Q: What does r2SCAN+rVV10 give for YSnSe in I4/mmm?
A: The calculated E_g (with SOC) is 0.00 eV.

Q: What does HSE give for Au7In2Bi in Cmmm?
A: The calculated E_g (with SOC) is 0.00 eV.

Q: What does r²SCAN give for Ce2AmN3 in Immm?
A: The calculated E_g (with SOC) is 0.00 eV.

Task: estimate the r²SCAN result for RhPtSn4 in P4/mmm.
Answer: calculated E_g (with SOC) 0.00 eV

Task: estimate the r²SCAN result for ErPtAs in P63/mmc (remark: 4f levels left out).
Answer: calculated E_g (with SOC) 0.00 eV

Q: What does HSE give for AgCuSn2Te4 in Fmm2?
A: The calculated E_g (with SOC) is 0.00 eV.

Q: What does r²SCAN give for V3Co3Pt2 in Pmmm?
A: The calculated E_g (with SOC) is 0.00 eV.

Task: estimate the r²SCAN result for LaSc2Ir2 in I4/mmm.
Answer: calculated E_g (with SOC) 0.00 eV

Task: estimate the r²SCAN result for Cu2HgMnSe4 in I-42m.
Answer: calculated E_g (with SOC) 0.00 eV

Task: estimate the r²SCAN result for Pt9AgZn2 in P4/mmm.
Answer: calculated E_g (with SOC) 0.00 eV

Task: estimate the r²SCAN result for HfRhPt in P63/mmc.
Answer: calculated E_g (with SOC) 0.00 eV

Q: What does r²SCAN give for Sr2Pt6SiAs in R-3m?
A: The calculated E_g (with SOC) is 0.00 eV.

Task: estimate the HSE result for Te3Se4 in C2/m.
Answer: calculated E_g (with SOC) 0.00 eV

Q: What does HSE give for YSc2In3Te6 in C2/m?
A: The calculated E_g (with SOC) is 0.00 eV.

Q: What does r²SCAN give for WCo5 in P-62m?
A: The calculated E_g (with SOC) is 0.00 eV.

Task: estimate the r²SCAN result for Hf3Rh2CuGaAl2 in Amm2.
Answer: calculated E_g (with SOC) 0.00 eV

Q: What does HSE give for RbAuBi2 in P2/m?
A: The calculated E_g (with SOC) is 0.00 eV.

Q: What does r²SCAN give for FePt6Cu in Fm-3m?
A: The calculated E_g (with SOC) is 0.00 eV.

Experimentally, CuGaTe2 (phase not stated) has a band gap of 1.23 eV (298 K, direct).
Q: What does HSE give for CuGaTe2 (copper gallium telluride) in R3m?
A: The calculated E_g (with SOC) is 0.00 eV.

Q: What does HSE give for Pd4SnTe5 in C2/m?
A: The calculated E_g (with SOC) is 0.00 eV.

Task: estimate the r2SCAN+U+rVV10 result for HgCrCl3 in R-3.
Answer: calculated E_g (with SOC) 0.00 eV

Q: What does r²SCAN give for Sc2SnC MAX phase?
A: The calculated E_g (with SOC) is 0.00 eV.

Task: estimate the r²SCAN result for YIrSb in P-62m.
Answer: calculated E_g (with SOC) 0.00 eV

Task: estimate the r²SCAN result for Pd3Pt3In2 in Pmmm.
Answer: calculated E_g (with SOC) 0.00 eV

Q: What does r²SCAN give for Ce2FeIr3Si4 in P-4m2?
A: The calculated E_g (with SOC) is 0.00 eV.

Q: What does r2SCAN+rVV10 give for La3BiO in Pm-3m?
A: The calculated E_g (with SOC) is 0.00 eV.

Q: What does HSE give for Sr2NiSb2 in C2/m?
A: The calculated E_g (with SOC) is 0.00 eV.

Q: What does r2SCAN+rVV10 give for Sn3Bi in P4/mmm?
A: The calculated E_g (with SOC) is 0.00 eV.

Task: estimate the r²SCAN result for Ba2Au3Ga4Sn in P-4m2.
Answer: calculated E_g (with SOC) 0.00 eV

Q: What does r²SCAN give for Pd2Au8Zn in C2/m?
A: The calculated E_g (with SOC) is 0.00 eV.

Task: estimate the r²SCAN result for Sc4Au3In in R-3m.
Answer: calculated E_g (with SOC) 0.00 eV

Q: What does HSE give for Ni2Sb3As in Pm?
A: The calculated E_g (with SOC) is 0.00 eV.